compound, symmetry, case, method, remark, result
CaCH2Se3Cl, "C2/m, no. 12", -, r²SCAN, -, electronic density of states near the Fermi level (within about 0.4 eV) 0.186 states/eV per atom
Hf5NbN6, "C2/m, no. 12", +1.5% biaxial strain parallel to (001), LDA, -, electronic density of states near the Fermi level (within about 0.4 eV) 0.303 states/eV per atom
CoNi3W8, "Pm-3m, no. 221", -, AM05, -, electronic density of states near the Fermi level (within about 0.4 eV) 1.228 states/eV per atom; DOS spin polarization near EF -8.94 %; largest on-site spin moment 0.909 μ_B
PbSi7C4Ge4, "P3m1, no. 156", -, LAK, -, electronic density of states near the Fermi level (within about 0.4 eV) 0.212 states/eV per atom
TaCuAl10, R-3, -1% uniaxial strain along [0001], GGA-PBEsol, -, electronic density of states near the Fermi level (within about 0.4 eV) 0.414 states/eV per atom; energy relative to the unstrained structure 0.778 meV/atom; uniaxial stress (tension positive) -1.605 GPa
Ti4CoNi3Si4, Pm, -, WC, -, electronic density of states near the Fermi level (within about 0.4 eV) 0.640 states/eV per atom
SnGeSi5C5, "Cm, no. 8", -1% biaxial strain parallel to (001), GGA-PBEsol, -, electronic density of states near the Fermi level (within about 0.4 eV) 0.148 states/eV per atom; energy relative to the unstrained structure 2.000 meV/atom; direction-averaged in-plane stress σip (positive for tension) -1.953 GPa
ZnSb2, "Pa-3, no. 205", -, GGA-PBE, -, electronic density of states near the Fermi level (within about 0.4 eV) 0.537 states/eV per atom
Sb, "Cmce, no. 64", -, SCAN, -, electronic density of states near the Fermi level (within about 0.4 eV) 0.254 states/eV per atom
ZrTi2N3, "C2/m, no. 12", -1.2% biaxial strain parallel to (010), LDA, -, electronic density of states near the Fermi level (within about 0.4 eV) 0.384 states/eV per atom
TiCoSi, "Pnma, no. 62", cell parameters taken from VCoSi, rVV10, "doubtful: the average over energy may be far from the value at the Fermi level itself, and can even change the other way", electronic density of states near the Fermi level (within about 0.4 eV) 0.764 states/eV per atom
Ni9Al2Ge, "P4/mmm, no. 123", "(100)-plane biaxial strain: +2.25%, cell clamped out of plane", GGA-PBEsol, doubtful, electronic density of states near the Fermi level (within about 0.4 eV) 0.807 states/eV per atom; DOS spin polarization near EF -24.73 %
Zr12MnCoTe4, P-62m, +1% biaxial strain in the (0001) plane, GGA-PBE, -, electronic density of states near the Fermi level (within about 0.4 eV) 0.789 states/eV per atom
InAg3O2, "Pmma, no. 51", -, PBEsol+U, -, electronic density of states near the Fermi level (within about 0.4 eV) 0.186 states/eV per atom
hexagonal Ta5Si3, "P6_3/mcm, no. 193", -2% biaxial strain parallel to (0001), PW91, -, electronic density of states near the Fermi level (within about 0.4 eV) 0.591 states/eV per atom
MoGeSi, Pnma, -1.2% biaxial strain in the (001) plane, GGA-PBEsol, -, electronic density of states near the Fermi level (within about 0.4 eV) 0.126 states/eV per atom; energy relative to the unstrained structure 5.593 meV/atom; direction-averaged in-plane stress σip (positive for tension) -5.031 GPa
NbW2MoSe8, "Pmm2, no. 25", -1.2% [001] uniaxial strain, PBE+D3(BJ), "doubtful: the average over energy may be far from the value at the Fermi level itself, and can even change the other way", electronic density of states near the Fermi level (within about 0.4 eV) 0.267 states/eV per atom
W2MoReS8, "Imm2, no. 44", -3.6% [100] uniaxial strain, r²SCAN, -, electronic density of states near the Fermi level (within about 0.4 eV) 0.196 states/eV per atom
Ti7NiSi8, "Cm, no. 8", +1.6% biaxial strain parallel to (100), SCAN, -, electronic density of states near the Fermi level (within about 0.4 eV) 0.462 states/eV per atom
Nb2Mo2Se5Te3, "Pm, no. 6", +1.6% [001] uniaxial strain, PBE+D3(BJ), -, electronic density of states near the Fermi level (within about 0.4 eV) 0.451 states/eV per atom; energy relative to the unstrained structure 0.727 meV/atom; uniaxial stress (tension positive) 0.669 GPa
Hf2TiN3, "C2/m, no. 12", +3.6% [001] uniaxial strain, optB88-vdW, -, electronic density of states near the Fermi level (within about 0.4 eV) 0.373 states/eV per atom
As2AlN3, R3, -, GGA-PBEsol, -, electronic density of states near the Fermi level (within about 0.4 eV) 0.286 states/eV per atom
VMn3O8, "C2/m, no. 12", -, GGA-PBE, doubtful, electronic density of states near the Fermi level (within about 0.4 eV) 0.247 states/eV per atom; DOS spin polarization near EF 21.17 %; largest on-site spin moment 2.672 μ_B
LaFeS3, R3m, at 1.5 GPa, GGA-PBE, doubtful, electronic density of states near the Fermi level (within about 0.4 eV) 0.609 states/eV per atom